Simulation summary

crystal	space group	case	method	Cr-Si bond length (most elongated bond of this type) under a shear strain of 17.5% [angstrom]	Cr-Si bond length (most elongated bond of this type) under a shear strain of 21% [angstrom]	Cr-Si bond length (most elongated bond of this type) under a shear strain of 24.5% [angstrom]	Cr-Si bond length (most elongated bond of this type) under a shear strain of 28% [angstrom]
chromium disilicide	P6₂22	C40, [11̄00](112̄1) shear, all other σ_ij = 0	DFT (r2SCAN)	2.883	2.992	3.119	3.285